Q: What does hybrid DFT (HSE06) give for the (100) surface plane of HfRhNiZn intermetallic [I-4m2] (t_film = 6.0 Å)?
A: The work function is 4.08 eV.

Q: What does DFT (r2SCAN) give for a lithium-for-zinc substitution (LiZn) (site 2 of 2) in CaZn intermetallic [P6_3/mmc] (1 out of 16)?
A: The density of states within about 0.4 eV of the Fermi level is 0.719 states/eV per atom.